ωB97M-V//ωB97X-D3(BJ) run on the gas-phase dissociative electron attachment e⁻ + SnH3(NCO) → SnH2(NCO)⁻ + H (remark: not checked against measurements) finished: 0 K thermochemical limit for the reaction = 0.47 eV
B2GP-PLYP-D3(BJ)//ωB97X-D3(BJ) run on the gas-phase dissociative electron attachment e⁻ + InHEt → InH⁻ + C2H5 (remark: not checked against measurements) finished: 0 K thermochemical limit for the reaction = 0.63 eV
B2GP-PLYP-D3(BJ)//ωB97X-D3(BJ) run on gas-phase ion-pair formation e⁻ + SiH2(OEt) → SiH2⁻ + OEt⁺ (rearranged) + e⁻ (remark: not checked against measurements) finished: 0 K thermochemical limit for the reaction = 9.07 eV
CCSD(T)//ωB97X-D3(BJ) run on gas-phase ion-pair formation e⁻ + Zr(OMe) → Zr⁺ + OCH3⁻ + e⁻ (remark: not checked against measurements; an atom's spin-orbit lowering may be too small) finished: 0 K thermochemical limit for the reaction = 10.03 eV
ωB97M-V//ωB97X-D3(BJ) run on gas-phase electron-impact dissociative ionization e + RhCl2Br → RhClBr⁺ + Cl + 2e (remark: not checked against measurements; a ground state's spin is unsure) finished: 0 K thermochemical limit for the reaction = 11.98 eV
ωB97M-V//ωB97X-D3(BJ) run on dissociative electron attachment to gas-phase MoCl2(CO)2 yielding Cl⁻ and MoCl(CO)2 (remark: not checked against measurements; a ground state's spin is unsure) finished: 0 K thermochemical limit for the reaction = 0.40 eV
r2SCAN-D4//ωB97X-D3(BJ) run on the gas-phase ion-pair formation e⁻ + AlMe2(OEt) → AlMe(OEt)⁺ + CH3⁻ + e⁻ (remark: not checked against measurements) finished: 0 K thermochemical limit for the reaction = 9.82 eV
ωB97M-V//ωB97X-D3(BJ) run on gas-phase dissociative ionization e⁻ + Zr(CH2tBu)Cl3 → Zr(CH2tBu)Cl2⁺ (rearranged) + Cl + 2 e⁻ (remark: not checked against measurements) finished: 0 K thermochemical limit for the reaction = 11.38 eV